DFT results

the formation of the [TiOCl₂(OH)(H₂O)₂]⁻ anion by H⁺ release from aqueous [TiOCl₂(H₂O)₃] was studied in r²SCAN-D4/SMD//B3LYP-D4 with no outer waters and a literature proton hydration energy (remark: the same calculation in ωB97M-V/SMD missed its lab check; the method's mean absolute error on like measurements is 4.0 log units; a structure keeps a stray imaginary mode), where its pKa at 25 °C equals 2.0.

Within ωB97M-V/SMD//B3LYP-D4 with no outer waters and a literature proton hydration energy, [Ru(HSO₄)(H₂O)₅]²⁺(aq) ⇌ [Ru(SO₄)(H₂O)₅]⁺(aq) + H⁺(aq) (ligand, in any protonation state: sulfate) (remark: this method missed its lab check; the method's mean absolute error on like measurements is 4.1 log units) is found to have a pKa at 25 °C of -11.8 and a standard Gibbs energy of reaction at 25 °C of -67.1 kJ/mol.

Within r²SCAN-D4/SMD//B3LYP-D4 with no outer waters and a literature proton hydration energy, the formation of the [SbCl₂(OH)₂]⁻ anion by H⁺ release from aqueous [SbCl₂(OH)(H₂O)] (remark: the same calculation in ωB97M-V/SMD missed its lab check; the method's mean absolute error on like measurements is 4.0 log units) is found to have a pKa at 25 °C of 1.6.

the formation of the [Si(C₆H₆O₇)(OH)₃]⁻ anion by H⁺ release from aqueous [Si(C₆H₆O₇)(OH)₂(H₂O)] (ligand, in any protonation state: citrate) was studied in r²SCAN-D4/SMD//B3LYP-D4 with 12 explicit outer waters (remark: the same calculation in ωB97M-V/SMD missed its lab check; the method's mean absolute error on like measurements is 2.6 log units), where its pKa at 25 °C equals 4.8.

the dissociation of [Zn(C₂HO₄)(H₂O)₄]⁺ into [Zn(C₂O₄)(H₂O)₄] and H⁺ in aqueous solution (ligand, in any protonation state: oxalate) was studied in r²SCAN-D4/SMD//B3LYP-D4 with no outer waters and a literature proton hydration energy (remark: the same calculation in ωB97M-V/SMD missed its lab check; the method's mean absolute error on like measurements is 4.0 log units), where its pKa at 25 °C equals 0.0.

Within r²SCAN-D4/SMD//B3LYP-D4 with 12 explicit outer waters, the aqueous equilibrium [FeCl(H2O)5]²⁺ ⇌ [FeCl(OH)(H2O)4]⁺ + H⁺ (remark: the same calculation in ωB97M-V/SMD missed its lab check; the method's mean absolute error on like measurements is 2.6 log units) is found to have a pKa at 25 °C of 1.7.

Within ωB97M-V/C-PCM//B3LYP-D4 with no outer waters and a literature proton hydration energy, the aqueous equilibrium [Cu(C6H5O7)(H2O)3]⁻ ⇌ [Cu(C6H5O7)(OH)(H2O)]²⁻ + H2O + H⁺ (ligand, in any protonation state: citrate) (remark: the same calculation in ωB97M-V/SMD missed its lab check) is found to have a pKa at 25 °C of 8.2.

the dissociation of [PbCl(H₂O)₃]⁺ into [PbCl(OH)(H₂O)₂] and H⁺ in aqueous solution was studied in ωB97M-V/SMD//B3LYP-D4 with 12 explicit outer waters plus a DLPNO-CCSD(T) correction found without them (remark: the same calculation in ωB97M-V/SMD missed its lab check; the method's mean absolute error on like measurements is 1.9 log units), where its pKa at 25 °C equals 9.5.

Within PBE0-D3(BJ)/SMD//B3LYP-D4 with 12 explicit outer waters, the aqueous equilibrium [Pd(NH3)2(H2O)2]²⁺ ⇌ [Pd(NH3)2(OH)(H2O)]⁺ + H⁺ (remark: the same calculation in ωB97M-V/SMD missed its lab check; the method's mean absolute error on like measurements is 2.2 log units) is found to have a pKa at 25 °C of 2.5.

the aqueous equilibrium [VO(OH)(H2O)4]²⁺ ⇌ [VO2(H2O)4]⁺ + H⁺ was studied in ωB97M-V/C-PCM//B3LYP-D4 with no outer waters and a literature proton hydration energy (remark: the same calculation in ωB97M-V/SMD missed its lab check), where its pKa at 25 °C equals -17.5.

the aqueous equilibrium [Ca(OH)(H2O)6]⁺ + H2O ⇌ [Ca(OH)2(H2O)6] + H⁺ was studied in ωB97M-V/C-PCM//B3LYP-D4 with no outer waters and a literature proton hydration energy (remark: the same calculation in ωB97M-V/SMD missed its lab check), where its pKa at 25 °C equals 14.1.

[InF(H₂O)₅]²⁺(aq) ⇌ [InF(OH)(H₂O)₄]⁺(aq) + H⁺(aq) was studied in ωB97M-V/SMD//B3LYP-D4 with no outer waters and a literature proton hydration energy (remark: this method missed its lab check; the method's mean absolute error on like measurements is 4.1 log units), where its pKa at 25 °C equals 0.5 and its standard Gibbs energy of reaction at 25 °C equals 3.1 kJ/mol.